Within DFT (r2SCAN), CrIrO4 in I41md is found to have a misfit strain ε on Ni(001) (optimal simple match with symmetry preserved) of 22.3 %.